We ran HSE06 on Pd interstitial within a freestanding 2H-WSe$_{2}$ monolayer (remark: the same atoms are lower as another defect; not checked against measurements) and found that its binding energy of the free neutral atom to the sheet (positive if bound) is -2.38 eV.